At the PBEsol level, InGaZnO4 in R3m (+2% biaxial strain in the (0001) plane) shows a strain energy of 6.973 meV atom⁻¹ and a mean in-plane normal stress in the tension-positive convention of 4.790 GPa. At the rSCAN level, GaBP2 in R3m, rhombohedral (uniaxial strain ∥ [0001]: +1%) shows a strain energy of 1.299 meV atom⁻¹ and a uniaxial stress σ (positive in tension) of 2.688 GPa. At the LDA level, ordered Cd0.5Hg0.5Te in P3m1, trigonal (uniaxial strain ∥ [11-20]: -3%) shows a strain energy of 3.945 meV atom⁻¹ and a uniaxial stress σ (positive in tension) of -1.266 GPa. According to PBEsol, ordered In0.8Al0.2As in R3m, rhombohedral (+3% shear, axes [0001] and [1-100]) has a strain energy of 1.845 meV atom⁻¹ and a τ of 0.721 GPa. At the PET-OMat-S (machine-learned potential) level, ordered CdSe0.5Te0.5 in R3m, rhombohedral ((0001)-plane biaxial strain: +3%, cell clamped out of plane) shows a strain energy of 15.55 meV atom⁻¹ and a mean in-plane normal stress in the tension-positive convention of 2.352 GPa. At the PET-OMAD-S (machine-learned potential) level, YLuSi2O7 in C2, monoclinic ((001)-plane biaxial strain: -1.6%) shows a strain energy of 3.940 meV atom⁻¹ and a mean in-plane normal stress in the tension-positive convention of -3.067 GPa. According to SevenNet-l3i5 (machine-learned potential), lithium cobalt fluoride (LiCoF4) in P2_1/c, monoclinic (uniaxial strain ∥ [010]: -1%) has a strain energy of 0.106 meV atom⁻¹ and a uniaxial stress σ (positive in tension) of -0.298 GPa. At the PBEsol level, a two-dimensional (2D) nanosheet of C (carbon) (both in-plane lattice constants changed by -1%) shows a strain energy of 8.507 meV atom⁻¹ and a mean normal membrane stress (tension positive) of -4.484 N/m. At the PET-MAD-S 1.6 (machine-learned potential) level, CdZn3Te4 in Amm2 (+0.8% uniaxial strain along [001]) shows a strain energy of 0.237 meV atom⁻¹ and a uniaxial stress σ (positive in tension) of 0.301 GPa. According to PBEsol, ordered Mg0.25Cd0.5Zn0.25O in P3m1, trigonal ((10-10)-plane biaxial strain: -1.2%) has a strain energy of 1.876 meV atom⁻¹ and a mean in-plane normal stress in the tension-positive convention of -1.645 GPa. At the CHGNet 0.3.0 (machine-learned potential) level, ordered Ga0.5Al0.5N in Pmc2_1, orthorhombic (-3% strain along the [010] axis, no transverse cell relaxation) shows a strain energy of 9.470 meV atom⁻¹ and a uniaxial stress σ (positive in tension) of -8.902 GPa. At the PET-OMAD-S (machine-learned potential) level, Zr4Al2CN in P-3m1, trigonal ((0001)-plane biaxial strain: +1.2%) shows a strain energy of 3.712 meV atom⁻¹ and a mean in-plane normal stress in the tension-positive convention of 2.985 GPa. At the PBE level, strontium yttrium silicide (SrY2Si2) in P4mm, tetragonal (uniaxial strain ∥ [001]: -1%) shows a strain energy of 0.252 meV atom⁻¹ and a uniaxial stress σ (positive in tension) of -0.166 GPa. At the r2SCAN+rVV10 level, GeScSb3S7 in P3m1, trigonal (uniaxial strain ∥ [0001]: -2%) shows a strain energy of 1.250 meV atom⁻¹ and a uniaxial stress σ (positive in tension) of -0.907 GPa. At the PET-OMAD-S+D3(BJ) (machine-learned potential) level, AgCuS in Pnma (+1.5% uniaxial strain along [010], other dimensions held) (remark: doubtful: it relaxed to a cell whose proportions differ from the given one's by over 8%) shows a strain energy of 1.792 meV atom⁻¹ and a uniaxial stress σ (positive in tension) of 2.415 GPa. According to MACE-MPA-0 (machine-learned potential), intermetallic TiPdZn2 in P4/mmm, tetragonal ((100)-plane biaxial strain: +0.8%) has a strain energy of 0.275 meV atom⁻¹ and a mean in-plane normal stress in the tension-positive convention of 0.386 GPa. At the PBEsol level, In3P2As in Cc, monoclinic (uniaxial strain ∥ [001]: -0.5%) shows a strain energy of 0.200 meV atom⁻¹ and a uniaxial stress σ (positive in tension) of -0.414 GPa. According to MACE-MPA-0 (machine-learned potential), cobalt hafnium silicide (Co4Hf4Si7) in I4/mmm, tetragonal (+2% strain along the [001] axis, no transverse cell relaxation) has a strain energy of 5.872 meV atom⁻¹ and a uniaxial stress σ (positive in tension) of 6.668 GPa. At the Stillinger-Weber (force field) level, a sheet of WMoS4 (+1.6% uniaxial strain along a shortest lattice vector) shows a strain energy of 2.420 meV atom⁻¹ and a uniaxial membrane stress (negative in compression) of 1.701 N/m. According to MACE-MPA-0 (machine-learned potential), ordered Ga0.5Al0.5Sb in P3m1, trigonal ((11-20)-plane biaxial strain: -1%) has a strain energy of 1.798 meV atom⁻¹ and a mean in-plane normal stress in the tension-positive convention of -0.969 GPa. At the MACE-MPA-0 (machine-learned potential) level, ordered BaZr0.5Ti0.5O3 in Pmm2, orthorhombic ((010)-plane biaxial strain: +0.5%) shows a strain energy of 0.528 meV atom⁻¹ and a mean in-plane normal stress in the tension-positive convention of 1.153 GPa. According to PET-OMat-S+D3(BJ) (machine-learned potential), ordered In0.5Ga0.5As in P3m1, trigonal ((11-20)-plane biaxial strain: +1.5%) has a strain energy of 4.327 meV atom⁻¹ and a mean in-plane normal stress in the tension-positive convention of 1.718 GPa. According to PET-OMat-S (machine-learned potential), HfZrO4 in Pmmn (-0.8% biaxial strain in the (001) plane) has a strain energy of 2.537 meV atom⁻¹ and a mean in-plane normal stress in the tension-positive convention of -4.518 GPa. According to PBE+D3(BJ), Bi3SbTe6 in R3m (-2.4% biaxial strain in the (0001) plane) has a strain energy of 8.114 meV atom⁻¹ and a mean in-plane normal stress in the tension-positive convention of -1.679 GPa.